Calculated properties

Within rVV10, TiWSeTe3 in P3m1 (remark: without LO-TO splitting) is found to have an ω_max(Γ) of 265 cm⁻¹.

Sr2Sn4TeS5 in C2, #5 was studied in SOGGA (remark: doubtful), where its electron effective mass m* equals 0.45 m0.

Within EAM (force field), TiMo2Cu in F-43m, #216 (remark: without LO-TO splitting) is found to have an ω_max(Γ) of 264 cm⁻¹.

Ga3BN2P2 in P-4m2, #115 was studied in AM05, where its formation enthalpy equals -0.30 eV/atom.